K3AgCu2F9 in P-3m1 | r²SCAN | Cu–F nearest-neighbor distance: 1.93 Å | Ag–F nearest-neighbor distance: 2.25 Å | K–F nearest-neighbor distance: 2.85 Å
tetragonal Ac₂N₂S₂Zr in I4/mmm, tetragonal | r²SCAN | number of electrons in occupied 2p states per N atom: 4.0 | band center ε_2p − E_VBM of occupied N states: -2.12 eV | number of electrons in occupied 3p states per S atom: 4.6 | band center ε_3p − E_VBM of occupied S states: -2.96 eV
triclinic C₁₁H₉BrN₂O₂ in P1̄, triclinic | r2SCAN+rVV10 | theoretical Eg (direct): 3.17 eV
LaNi2 in I41/amd | r²SCAN | Ni–Ni nearest-neighbor distance: 2.33 Å | La–Ni nearest-neighbor distance: 3.07 Å
hexagonal Cu₂Ga₃Y in P6/mmm, hexagonal | r²SCAN | ρλ along the worst axis: 17.2 ×10⁻¹⁶ Ω m²
Ca2HfPt4Ga3 in P-4m2 | r²SCAN | average Bader volume of Ca: 13.6 Å³ | average Bader volume of Hf: 14.8 Å³ | average Bader volume of Pt: 26.2 Å³ | average Bader volume of Ga: 15.4 Å³
monoclinic O₁₂P₄V in C2/m, monoclinic | r2SCAN+U | effective mass of electrons: 43.00 m₀
tetragonal Cs₃CuF₇ in P4/mbm, tetragonal | r²SCAN | mean Bader effective charge QB of Cs: 0.93 e | mean Bader effective charge QB of Cu: 1.80 e | mean Bader effective charge QB of F: -0.66 e
orthorhombic CdCsF₆Ga in Imma, orthorhombic | r²SCAN | VB1–VB2 splitting: 0.44 eV
monoclinic BaCsS₄Ta in P2₁/m, monoclinic | r2SCAN+rVV10 | average Bader volume of Cs: 39.4 Å³ | average Bader volume of Ba: 27.1 Å³ | average Bader volume of Ta: 14.3 Å³ | average Bader volume of S: 36.1 Å³
orthorhombic ErGe₂Ir in Immm, orthorhombic | r²SCAN | plasma frequency: 3.36 eV | RMS Fermi velocity: 5.39 ×10⁵ m/s | figure of merit ρ0λ: 25.3 ×10⁻¹⁶ Ω m² | min. plasma freq.: 2.42 eV | maximum plasma energy ħω_p: 4.64 eV | electrical resistivity times electron mean free path (ρ·λ) for transport along the best axis: 13.4 ×10⁻¹⁶ Ω m²
tetragonal AgAuF₆K₂ in I4/mmm, tetragonal | HSE06 | theoretical Eg (direct): 1.10 eV | theoretical band gap including spin-orbit coupling: 1.01 eV | theoretical smallest direct gap including spin–orbit coupling (SOC): 1.15 eV
YMgPt2Zn2 in P-3m1 | r²SCAN | theoretical E_gap: 0.00 eV
hexagonal MnO₇P₂ in P6₃/m, hexagonal | r2SCAN+U | average Bader volume of Mn: 6.5 Å³ | average Bader volume of P: 2.8 Å³ | average Bader volume of O: 14.7 Å³
monoclinic F₅H₈InN₂ in C2/c, monoclinic | r2SCAN+rVV10 | effective mass of electrons: 0.60 m₀
rhombohedral BaO₂₄P₆Sn₄ in R3̄, rhombohedral | r²SCAN | number of electrons in occupied 5p states per Ba atom: 5.9 | band center ε_5p − E_VBM of occupied Ba states: -9.94 eV | number of electrons in occupied 5s states per Sn atom: 0.6 | band center ε_5s − E_VBM of occupied Sn states: -8.12 eV | number of electrons in occupied 5p states per Sn atom: 0.9 | band center ε_5p − E_VBM of occupied Sn states: -5.53 eV
Na2MgPo2 in Ibam | r2SCAN+rVV10 | VB1–VB2 splitting: 0.04 eV
cubic Ac₂MgMnO₆ in Fm3̄m, cubic | r2SCAN+U | effective mass of electrons: 1.20 m₀
CrOSe in C2/m | r²SCAN | C11: 181 GPa | C12: 60.2 GPa | C13: 82.4 GPa | C22: 170 GPa | C23: 51.2 GPa | C33: 253 GPa
tetragonal Hf₅In₂Nb in I4/mmm, tetragonal | r²SCAN | main component Vzz of the EFG tensor at Nb: -7.98 ×10²¹ V/m² | electric field gradient asymmetry η at the niobium nucleus: 0.00 | abs(CQ) for Nb: 61.7 MHz | highest Nb NQR frequency: 10.3 MHz | main component Vzz of the EFG tensor at In: -12.7 ×10²¹ V/m² | electric field gradient asymmetry η at the indium nucleus: 0.00
tetragonal CuN₂P in I4̄2d, tetragonal | r2SCAN shifted to the HSE06 gap | long-wavelength index of refraction: 2.32 | high-frequency dielectric constant ε∞: 5.37 | refractive index at 589 nm: 2.38 | birefringence Δn at long wavelengths: 0.019 | birefringence at 589 nm: 0.022 | Abbe number: 28
monoclinic Br₂NbSe₂ in C2/m, monoclinic | r2SCAN+rVV10 | main component Vzz of the EFG tensor at Nb: 7.32 ×10²¹ V/m² | electric field gradient asymmetry η at the niobium nucleus: 0.37 | abs(CQ) for Nb: 56.6 MHz | highest Nb NQR frequency: 9.33 MHz | main component Vzz of the EFG tensor at Br: -25.9 ×10²¹ V/m² | electric field gradient asymmetry η at the bromine nucleus: 0.86
Co3Ni12Al in P4/mmm | r²SCAN | Co 3d partial density of states at the Fermi level per eV per Co atom: 1.09 | Ni 3d partial density of states at the Fermi level per eV per Ni atom: 0.76 | Al 3p partial density of states at the Fermi level per eV per Al atom: 0.18
cubic FeGeW in F4̄3m, cubic | HSE06 | theoretical Eg (direct): 1.79 eV | theoretical band gap including spin-orbit coupling: 0.81 eV | theoretical smallest direct gap including spin–orbit coupling (SOC): 1.61 eV